Crystal; Space group; Case; Theory; Remark; Result
a free-standing (100) film of 6 cation layers cut from polar orthorhombic (Pca21) HfO2; -; polar axis c, 1×2 cell, bare, doped with 2 Gd for Hf and 1 O vacancy per 51 Å² cell, dopants in the outermost cation layer; one-shot HSE06 on r2SCAN+rVV10 orbitals and geometries; "not checked against measurements; the doped film is only metastable"; solution energy E_sol referenced to C-type Gd₂O₃ and monoclinic HfO₂ 0.101 eV per Gd
ruthenium; P6₃/mmc, hexagonal; free-standing (0001) slab, 0.64 nm thick,, slab of 3 atomic layers, ordered H adlayer (7.9 atoms/nm²) on the top surface; r²SCAN; -; "perpendicular offset Δz of H above the highest-lying atom of the film 1.04 angstrom; smallest H adatom–Ru nearest-neighbour separation 1.87 angstrom"
Si dangling bond with three Si back-bonds in the near-interface region of Si(001) covered by SiO₂; -; depth in Si = 0.8 Å, relative to interface 2; HSE; "one site in one model; one charge is only metastable; this method failed its lab check"; "vertical (Franck–Condon) transition level from charge state +1 to 0, above E_V of Si 0.21 eV; structural relaxation energy after vertical charging, q = +1 to q = 0 0.32 eV; mass-weighted distortion ΔQ (+1/0) 2.6 amu^½ Å"
one Pd adatom on Si(111):H (one H on each surface Si); -; -; GGA-PBEsol; "the same calculation in r2SCAN+rVV10 missed its lab check on metal adatoms; it lies within the top layers, so is no ordinary adatom"; adsorption energy relative to the free atom (negative = bound) -3.862 eV